Computed values

O-deficient, Al-doped monoclinic HfO₂ (P21/c), 6.25% of cation sites holding Al and 1.56% of O sites empty for charge neutrality, polar-phase (001) in-plane lattice, ε_∥ = +1%, this phase in its lowest-energy epitaxial orientation, single quasirandom Hf₃₀Al₂O₆₃ supercell | r2SCAN+rVV10 | effective coordination number of Al 5.2 | mean bond length of Al 1.915 Å | effective coordination number of Hf 6.6 | mean bond length of Hf 2.111 Å | effective coordination number of O 3.3 | mean bond length of O 2.099 Å
wurtzite AlN with Mg on 8.33% of the cation sites and Si on 8.33% of the cation sites, (0001) film at -1% biaxial strain, one quasi-random Al40Mg4Si4N48 cell | r2SCAN+rVV10 | effective coordination number of Al 3.9 | mean bond length of Al 1.876 Å | effective coordination number of Mg 4.0 | mean bond length of Mg 2.012 Å | effective coordination number of Si 3.9 | mean bond length of Si 1.773 Å
Sc-doped wurtzite AlN with Sc on 50% of cation sites, (0001) film, ε_xx = ε_yy = +1%, single SQS cell (Al₂₄Sc₂₄N₄₈) | r2SCAN+rVV10 | effective coordination number of Al 3.9 | mean bond length of Al 1.920 Å | effective coordination number of Sc 4.3 | mean bond length of Sc 2.113 Å | effective coordination number of N 3.9 | mean bond length of N 1.996 Å
rs-Ga₀.₇₅Sc₀.₂₅N with 33.3 cation% Al, no applied stress, one SQS realization with cell contents Ga₂₀Al₁₆Sc₁₂N₄₈ | r2SCAN+rVV10 | effective coordination number of Al 5.9 | mean bond length of Al 2.071 Å | effective coordination number of Sc 5.9 | mean bond length of Sc 2.174 Å | effective coordination number of Ga 5.9 | mean bond length of Ga 2.111 Å